Calculated properties

We ran LDA on MnSe2 [R-3m] (on the lattice of MnS2) and found that its net spin moment is 0.79 μB per atom. In the lab, MnSe2 (P-3m1) shows a saturation moment per atom of 1.3 μB (monolayer, film, approximate, MBE-grown on GaSe-seeded GaAs).
We ran OFR2 on MoMn₃Pd₁₂ [#123] and found that its net spin moment is 0.87 μB per atom.
When CoNiAl2 [Fm-3m] is calculated with HSE06, the net spin moment is 0.36 μB per atom.
When Co₃PtNi₄ [#8] is calculated with HSE06, the net spin moment is 1.19 μB per atom.
We ran r2SCAN on Mn2IrZn2PtAl2 [P-4m2] and found that its net spin moment is 0.95 μB per atom.
We ran HSE06 on infinite-layer GdNiO₂ (at 8 GPa) and found that its net spin moment is 1.99 μB per atom.
When RuIrCo₆ [#25] is calculated with r2SCAN, the net spin moment is 1.38 μB per atom.
When CrAlF6 [P4/mmm] (P4/mmm order with 67% unlike pairs) is calculated with HLE17, the net spin moment is 0.38 μB per atom.
We ran r2SCAN on Fe₂PtPd₃Rh₂ [#47] and found that its net spin moment is 1.23 μB per atom.
When Zr2TaMn3 [P4/mmm] (+1.6% uniaxial strain along [001]) is calculated with PBEsol+SOC, the net spin moment is 0.16 μB per atom.
When C₁₀H₁₂Br₂CuN₄O₂ [#2] is calculated with r2SCAN+D3(BJ)-ATM, the net spin moment is 0.03 μB per atom.
When CuSbF6 [R-3] is calculated with LDA+U, the net spin moment is 0.00 μB per atom.